First-principles data

Calculations on the reaction Ru(Me-amd)2(CO)2* + H* → Ru(Me-amd)(CO)2* + HMe-amd* on Ru(0001) precovered with 5.0 H per nm² (1.59 nm² cell, HMe-amd: N,N'-dimethylacetamidine, Me-amd: N,N'-dimethylacetamidinate) with rev-vdW-DF2 (remark: the barrier may be far too high, as the path may not begin at the reactant's lowest pose; the saddle has no imaginary mode on a rigid slab; the search may have missed a lower arrangement of the layer; the barrier may be too low, as DFT didn't follow the whole path; DFT didn't follow the whole path) yield a ZPE difference between transition state and initial state of -0.04 eV.